Calculated properties

When a carbon-on-silicon substitution paired with a fluorine-on-oxygen substitution in quartz (SiO₂) in P3₂21, No. 154 (charge -1, C1 symmetry, local vibrational mode: the highest of 3, in a phonon gap) is calculated with PBEsol at r2SCAN's lattice (remark: its lab check passed, but had no case like this), the harmonic frequency ω is 993 cm^-1.
We ran PBEsol at r2SCAN's lattice on a substitutional selenium impurity paired with an interstitial nitrogen atom in diamond cubic Si (charge +1, Cs symmetry, local vibrational mode: the 2nd highest of 3) and found that its harmonic mode frequency ω (64-site supercell, Brillouin zone sampled at one point) is 675 cm^-1.